- Hg<sub>5</sub>I<sub>2</sub> (C2/m): r2SCAN+rVV10 elastic constant (C11) 67.1 GPa, elastic constant (C12) 13.6 GPa, elastic constant (C13) 13.9 GPa, elastic constant (C22) 31.9 GPa, elastic constant (C23) 12.5 GPa, elastic constant (C33) 31.8 GPa
- ZnMoV<sub>2</sub> (P4/mmm): r²SCAN elastic constant (C11) 321 GPa, elastic constant (C12) 110 GPa, elastic constant (C13) 101 GPa, elastic constant (C33) 210 GPa, elastic constant (C44) 90.9 GPa, elastic constant (C66) 100 GPa
- Rh<sub>4</sub>TiCa<sub>2</sub>As<sub>3</sub> (P-4m2): r²SCAN elastic constant (C11) 184 GPa, elastic constant (C12) 104 GPa, elastic constant (C13) 106 GPa, elastic constant (C33) 215 GPa, elastic constant (C44) 40.9 GPa, elastic constant (C66) 73.2 GPa
- RhNi<sub>2</sub>Mg<sub>2</sub>O<sub>6</sub> (C2/m): r2SCAN+U elastic constant (C44) 99.1 GPa, elastic constant (C55) 86.4 GPa, elastic constant (C66) 87.5 GPa, elastic constant (C15) -1.9 GPa, elastic constant (C25) 9.5 GPa, elastic constant (C35) 4.6 GPa
- Hf2V3Co (R-3m): r²SCAN elastic constant (C11) 253 GPa, elastic constant (C12) 117 GPa, elastic constant (C13) 145 GPa, elastic constant (C33) 257 GPa, elastic constant (C44) 83.2 GPa, elastic constant (C14) 11.8 GPa
- IrCaSr<sub>2</sub>O<sub>6</sub> (P2<sub>1</sub>/c): r²SCAN elastic constant (C11) 191 GPa, elastic constant (C12) 110 GPa, elastic constant (C13) 79.6 GPa, elastic constant (C22) 185 GPa, elastic constant (C23) 68.5 GPa, elastic constant (C33) 233 GPa
- anticotunnite magnesium silicide: r²SCAN elastic constant (C44) 17.1 GPa, elastic constant (C55) 38.9 GPa, elastic constant (C66) 20.5 GPa
- VPtS<sub>4</sub> (P1): r2SCAN+rVV10 elastic constant (C44) 7.7 GPa, elastic constant (C55) 10.0 GPa, elastic constant (C66) 48.6 GPa, elastic constant (C14) 0.5 GPa, elastic constant (C15) -0.2 GPa, elastic constant (C16) 0.8 GPa